Calculated properties

InGa2AlO6 (Cm) by GGA-PBE → lattice parameter a 12.74 Å, b 3.139 Å, c lattice constant 5.962 Å, mass per unit volume 5.388 g/cc, mean nearest-neighbour (NN) spacing 1.873 Å, ∠(a, c) of the conventional cell 102.7 °
GeNi2Pt2Si3 (Pm, monoclinic), -0.8% uniaxial strain along [010] by GGA-PBE → lattice parameter a 5.460 Å, b 3.513 Å, c lattice constant 5.946 Å, mass per unit volume 9.675 g/cc, mean nearest-neighbour (NN) spacing 2.379 Å, smallest first-neighbour distance of silicon 2.355 Å
Pt2NiSb2 (Ibam) by GGA-PBE → lattice parameter a 6.318 Å, b 11.12 Å, c lattice constant 5.167 Å
BrIPb (P3m1, trigonal), +1.6% biaxial strain in the (0001) plane by rev-vdW-DF2 → lattice parameter a 4.567 Å, c lattice constant 6.518 Å, mass per unit volume 5.841 g/cc, mean nearest-neighbour (NN) spacing 3.137 Å, smallest first-neighbour distance of lead 3.081 Å, longest Pb bond length in the first coordination shell 3.249 Å
Ga8PAs7 (Pm) by GGA-PBE → lattice parameter a 7.001 Å, b 4.043 Å, c lattice constant 13.40 Å, mass per unit volume 4.948 g/cc, mean nearest-neighbour (NN) spacing 2.461 Å, ∠(a, c) of the conventional cell 100.0 °
MoTe4W (Pmmn, orthorhombic), -1.5% uniaxial strain along [001] by rVV10 → lattice parameter a 3.611 Å, b 14.28 Å, c lattice constant 6.141 Å, mass per unit volume 8.289 g/cc, mean nearest-neighbour (NN) spacing 2.755 Å, smallest first-neighbour distance of molybdenum 2.756 Å
Li3S2Se (P4/mmm, tetragonal), at 10 GPa by GGA-PBE → lattice parameter a 2.814 Å, c lattice constant 10.34 Å, mass per unit volume 3.325 g/cc, mean nearest-neighbour (NN) spacing 2.576 Å, smallest first-neighbour distance of selenium 2.790 Å, longest Se bond length in the first coordination shell 2.814 Å
zinc oxide (ZnO) (F-43m, cubic) by GGA-PBEsol → lattice parameter a 4.559 Å, mass per unit volume 5.706 g/cc, mean nearest-neighbour (NN) spacing 1.974 Å, smallest first-neighbour distance of oxygen 1.974 Å, longest O bond length in the first coordination shell 1.974 Å [observed: a = 4.47 Å (zinc-blende); ZnO (zincite, P63mc): density 5.606 g/cm³]
CoCuNi2 (C2/m, monoclinic), +2% biaxial strain in the (001) plane by GGA-PBEsol → lattice parameter a 8.317 Å, b 2.500 Å, c lattice constant 4.239 Å, mass per unit volume 9.214 g/cc, mean nearest-neighbour (NN) spacing 2.449 Å, smallest first-neighbour distance of nickel 2.437 Å
Li2NbO6Ta (R-3, rhombohedral), -0.75% uniaxial strain along [1-100] by GGA-PBE → lattice parameter a 5.182 Å, c lattice constant 13.88 Å, mass per unit volume 5.895 g/cc, mean nearest-neighbour (NN) spacing 1.994 Å, smallest first-neighbour distance of oxygen 1.991 Å, longest O bond length in the first coordination shell 2.005 Å
CaAl2HfO6 (Imm2), +2.4% uniaxial strain along [100] by GGA-PBEsol → lattice parameter a 5.334 Å, b 7.358 Å, c lattice constant 5.108 Å, mass per unit volume 6.104 g/cc, mean nearest-neighbour (NN) spacing 1.938 Å, smallest first-neighbour distance of hafnium 2.043 Å
CaGeO6Ti2 (Fm-3m, cubic), at 9 GPa by GGA-PBEsol → lattice parameter a 7.576 Å, mass per unit volume 4.650 g/cc, mean nearest-neighbour (NN) spacing 2.051 Å, smallest first-neighbour distance of germanium 2.679 Å, longest Ge bond length in the first coordination shell 2.679 Å, relative volume change -4.168 %